Computed values

Q: What does optB88-vdW//rev-vdW-DF2 give for the surface reaction N2H4(ads) → 2 NH2(ads) on Rh(111) with 1.9 preadsorbed Cp ligands per nm² (surface cell area 1.57 nm²) (remark: the same calculation in rev-vdW-DF2 missed its lab check on clean surfaces' barriers; the clean surface's cell may differ in width)?
A: The energy of the transition state less that on the clean surface, both relative to the gas is 0.36 eV.

Q: What does r2SCAN+rVV10//rev-vdW-DF2 give for the reaction CH3OH* → CH3O* + H* on Ru(0001) precovered with 1.3 dmbd per nm² (1.59 nm² cell, dmbd: 2,3-dimethylbutadiene) (remark: the same calculation in rev-vdW-DF2 missed its lab check on clean surfaces' barriers; the clean surface's cell may differ in width)?
A: The energy of the transition state less that on the clean surface, both relative to the gas is -0.05 eV.